Calculated properties

Calculations on a two-dimensional (2D) nanosheet of SnS₂ (stannic sulfide) with DFT-HSE06 yield a theoretical smallest direct gap of 2.638 eV. With vdW-DF, we obtain for Ni4MgGe (P-6m2) (at 15 GPa) a volume of 11.7 Å³/atom. With DFT-PBE, we obtain for AlInAsSb (#160) (-1.5% uniaxial strain along [0001]) a lattice constant a of 4.410 Å, a lattice constant c of 21.09 Å, a density of 4.748 g/cm³, a mean distance to the nearest neighbour of 2.576 Å, a shortest distance from Sb to its first shell of neighbours of 2.689 Å and a longest distance from Sb to its first shell of neighbours of 2.844 Å. Calculations on the gallium aluminum antimonide GaAl₂Sb₃ (#156) with DFT (LDA) yield an elastic Debye temperature of 284.9 K.